Calculated properties

* amorphous InGaZnO4, O atom (neighbours Ga at 1.86 Å (which has 5 O), In at 2.09 Å (5 O), In at 2.12 Å (5 O); 3.39 Å from the defect) at an O vacancy holding one H (charge -1; as H on metal; the missing O was bonded to 3 In and 1 Zn; nearest metals Zn at 1.6 Å, In at 2.0 Å, In at 2.3 Å, In at 2.5 Å and Ga at 3.6 Å): r2SCAN ΔSCF (remark: not checked against measurements; a learned potential made the glass; metals trap two of the electrons, and in HSE06 such forms are almost never as stable as charge +1; without the cell's charged background, about 0.2 eV higher per unit of positive charge) core-level O 1s binding-energy shift (relative to its element's mean in the defect-free film) -0.40 eV